Calculated properties

- rutile titania (space group #136), fluorine atom occupying an oxygen lattice site next to a fluorine atom occupying an oxygen lattice site, charge +1, spin 1/2, about C1 symmetry, nucleus: F with 3 Ti at 2.12 to 2.14 Å, part of the defect, 4.06 Å from the atom with the most spin: DFT-HSE06 (remark: this charge is never the stable one) net spin on the atom (in its Voronoi cell) 0.000 electrons
- a single Zr adatom at an A step (with a square microfacet) of Os(0001): transition-state theory on PBEsol with r2SCAN+rVV10's prefactor (remark: the same calculation in r2SCAN+rVV10 missed its lab check on barriers) rate per path of hopping along the step's foot (25 °C) 1.4 s⁻¹, rate per path of hopping along the step's foot (100 °C) 430 s⁻¹, rate per path of hopping along the step's foot (250 °C) 290000 s⁻¹, rate per path of hopping along the step's foot (400 °C) 1.1e+07 s⁻¹
- W (tungsten) (space group #229), S_W at a ⟨100⟩-type edge dislocation, ⟨100⟩(011) slip system, dislocation line along ⟨011⟩, one defect every 8.9 Å along the dislocation: DFT-PBEsol (remark: the same calculation in r2SCAN missed its lab check) binding energy to the dislocation (positive if they attract) 3.05 eV
- amorphous ternary oxide containing indium and zinc in a mole ratio of 1 to 5, Zn atom (with a share of the trapped electrons; neighbours O at 1.97, 2.00 and 2.07 Å; nearest metal Zn at 2.51 Å; 1.81 Å from the defect) at an O vacancy (charge 0; the missing O was bonded to 4 Zn; nearest metals Zn at 1.6 Å, Zn at 1.8 Å, Zn at 1.8 Å, Zn at 2.2 Å and Zn at 2.7 Å): r2SCAN ΔSCF (remark: not checked against measurements; a learned potential made the glass; it may ionize in a larger cell) core-level Zn 2p binding-energy shift (relative to its element's mean in the defect-free film) -0.12 eV
- CCOH* → CCO* + H* on Ir(100): RPBE//rev-vdW-DF2 activation barrier from the adsorbed reactant 1.19 eV
- isolated slab with 6 metal-atom layers built from bulk P42/nmc ZrO$_{2}$ in the (101) orientation, 1 Al replacing Zr plus 1 F replacing O per 45 Å² cell, dopants one cation layer below the surface, no adsorbates, indices w.r.t. the 3.6 × 3.6 × 5.2 Å cell: r2SCAN+rVV10 (remark: not checked against measurements) shortest distance from Al to F 1.83 Å, mean change in the bond vectors far from the dopants 0.03 Å
- NiSi$_{2}$ (nickel disilicide) (space group #225), titanium atom occupying a silicon lattice site, Δμ$_{i}$ ≤ 0 and vacancy E$_{f}$ ≥ 0 as the only bounds on the rich limits, no limits from other compounds: RPBE on r2SCAN geometries (remark: not checked against measurements) solution energy (Ni-rich, Ti from bulk Ti) -1.03 eV, solution energy (Si-rich, Ti from bulk Ti) -0.56 eV
- dissociation of adsorbed RuF5 into adsorbed RuF4 and F on the H-covered, Al-terminated RuAl(100) surface (14.9 H nm⁻²), 1.07 nm² cell: r2SCAN+rVV10//rev-vdW-DF2 (remark: the same calculation in rev-vdW-DF2 missed its lab check on clean surfaces' barriers; the layer rearranges into a higher form than its reference, and a lower one may exist; any barrier to entering the layer is left out) energy of the transition state relative to the gas-phase reactant -9.50 eV
- initially bare Si(100), with buckled dimers (p(2×2)), then modified (added Cl: 10.2 per nm²), recoil ejection of Si from the surface, kick along the outward normal to the Si atom and not to its ligands, which has 1 Si-Si and 3 Si-Cl bonds to the surface or its ligands and lies 1.03 Å below the highest atom, 1.18 nm² cell at 0 K: DFT-r2SCAN (remark: this method missed its lab check on differences between elements' cohesive energies) frozen-atom removal energy (to take neutral Si far away with every atom frozen) 12.82 eV
- gaseous Co(acac)(C2H4)⁻, doublet, anion of: (acetylacetonato)(ethylene)cobalt: ωB97X-D3(BJ) O-Co-O angle 89 degrees
- ordered Hf$_{0.5}$Zr$_{0.5}$O$_{2}$ (space group #7), platinum atom occupying a hafnium lattice site, polar orthorhombic phase, Hf and Zr in alternate (001) planes, charge -1, spin 1/2, about C1 symmetry, nucleus: Hf with 7 O at 2.06 to 2.25 Å, 3.57 Å from the atom with the most spin: r2SCAN on HSE06 geometries (remark: hardly checked against measurements for such a metal; the isotropic part lacks core polarization) isotropic ¹⁷⁷Hf hyperfine coupling a -1.77 MHz, axial ¹⁷⁷Hf hyperfine coupling b (A∥ = a + 2b) 0.33 MHz
- splitting of chemisorbed SiI$_{3}$N(CH$_{3}$)$_{2}$ into adsorbed SiI$_{2}$N(CH$_{3}$)$_{2}$ and an iodine adatom on Si-terminated Mo$_{5}$Si$_{3}$(110): harmonic transition-state theory on optB88-vdW//rev-vdW-DF2 (remark: the same calculation in rev-vdW-DF2 missed its lab check on barriers; no saddle was found on the path) log10 of the forward rate constant in s⁻¹ (200 °C) 12.8, log10 of the forward rate constant in s⁻¹ (300 °C) 13.0, log10 of the forward rate constant in s⁻¹ (400 °C) 13.1, log10 of the backward rate constant in s⁻¹ (300 °C, per site at unit coverages) -1.9, log10 of the reaction probability per collision from the gas (300 °C) 0.0